DFT results

An In atom (bonded to 6 O; 3.75 Å from the defect) at interstitial H (charge -1; as H on metal; nearest metals Zn at 1.7 Å, Zn at 1.9 Å, In at 2.2 Å, Ga at 2.7 Å and Ga at 3.1 Å) in melt-quenched amorphous InGaZnO4 (quench rate 3 K/ps) was studied in r2SCAN (remark: not checked against measurements; a learned potential made the glass; usually not the lowest form at this charge; includes a lasting rearrangement of the glass; without the cell's charged background, about 0.2 eV higher per unit of positive charge; with the core hole its sign may differ), where its initial-state In 1s binding-energy shift (relative to its element's mean in the defect-free film) equals -0.11 eV and its initial-state In 1s binding-energy shift (relative to the same atom without the defect) equals 0.28 eV.